First-principles data

compound & space group & case & theory & result \\
\hline
BiScS3 & Pnma & start: r²SCAN & G0W0@r²SCAN & least direct gap by G0W0 from r2SCAN 2.45 eV; excess of the least direct gap over the band gap by G0W0 from r2SCAN 0.07 eV \\
Ca₅In₂Sb₆ & Pbam & - & r2SCAN meta-GGA & formation energy -0.94 eV/atom \\